Simulation summary

Task: estimate the r²SCAN+rVV10 result for rhombohedral CaHgBr$_2$ in R$\bar{3}$m, rhombohedral.
Answer: calcium electric field gradient (V$_{zz}$) 0.46 ×10²¹ V/m², calcium electric field gradient (EFG) asymmetry parameter 0.00, Ca quadrupolar coupling magnitude 0.458 MHz, highest Ca NQR frequency 0.098 MHz, bromine electric field gradient (V$_{zz}$) -0.92 ×10²¹ V/m² and bromine electric field gradient (EFG) asymmetry parameter 0.00

Q: What does r²SCAN+rVV10 give for trigonal KTlPaCl$_6$ in P$\bar{3}$1c, trigonal?
A: The chlorine electric field gradient (V$_{zz}$) is 3.57 ×10²¹ V/m², the chlorine electric field gradient (EFG) asymmetry parameter is 0.58, the Cl quadrupolar coupling magnitude is 7.04 MHz and the highest Cl NQR frequency is 3.72 MHz.

Q: What does r²SCAN+rVV10 give for orthorhombic KNa$_2$AuS$_2$ in Pnnm, orthorhombic?
A: The potassium electric field gradient (V$_{zz}$) is 0.64 ×10²¹ V/m², the potassium electric field gradient (EFG) asymmetry parameter is 0.42, the K quadrupolar coupling magnitude is 0.935 MHz, the highest K NQR frequency is 0.481 MHz, the sodium electric field gradient (V$_{zz}$) is -0.69 ×10²¹ V/m² and the sodium electric field gradient (EFG) asymmetry parameter is 0.55.

Task: estimate the r2SCAN result for rhombohedral ordered ScHf$_{0.5}$Zr$_{0.5}$ in R3m, rhombohedral.
Answer: hafnium electric field gradient (V$_{zz}$) 15.6 ×10²¹ V/m², hafnium electric field gradient (EFG) asymmetry parameter 0.00, Hf quadrupolar coupling magnitude 1268 MHz, highest Hf NQR frequency 272 MHz, zirconium electric field gradient (V$_{zz}$) 2.99 ×10²¹ V/m² and zirconium electric field gradient (EFG) asymmetry parameter 0.00